crystal & symmetry & system & method & result \\
\hline
La-Mg-In compound La$_{4}$MgIn$_{3}$ & R$\bar{3}$m, No. 166 & - & r2SCAN & E$_{form}$ -0.5 eV/atom \\
Co2AlSi2 & P-3m1 & Tl substituting for Al, 1 in 6 & r²SCAN+SOC & substitution energy 3.6 eV \\